First-principles data

1. WIr3O8 in Immm, no. 71: PET-OMat-S (machine-learned potential) shear modulus (Hill average) 94.23 GPa, Young's modulus (Hill average) 251.6 GPa, highest zone-centre vibration of the computed cell 816.8 cm⁻¹, Poisson's ratio (Hill average) 0.335, longitudinal speed of sound in a polycrystal 5.895 km/s, transverse speed of sound in a polycrystal 2.936 km/s
2. Sc2O(110) surface in I41/amd, no. 141, 10.8 Å thick layer: r²SCAN work function 3.2 eV
3. ZnAuYLa in F-43m, no. 216, neutral gold-on-zinc antisite, supercell size: 32 atoms: GGA-PBEsol density of states within about 0.4 eV of the Fermi level 0.899 states/eV per atom
4. Al2Ga4PSb5 in P3m1, no. 156, germanium at the gallium position (site 4 of 4), 1 out of 12: sX-LDA calculated gap between filled and empty levels 0.000 eV
5. KAg2AlF6 in R-3: HSE calculated widest gap near the Fermi level 4.576 eV, calculated gap between filled and empty levels 4.576 eV
6. Al4In3As7 in Cm, no. 8, neutral arsenic vacancy (site 4 of 7), supercell size: 42 atoms: r²SCAN mean outward shift of the defect site's first shell of neighbours -0.153 Å, largest shift of a host atom 0.925 Å
7. Sr2Cu3Ga4Ge in P-4m2, Al substituting for Ge, 1 in 4: HSE density of states within about 0.4 eV of the Fermi level 0.331 states/eV per atom
8. Pt2Co5(001) surface in C2/m, no. 12, 11.4 Å thick layer: N12 net magnetic moment 1.3 μB/atom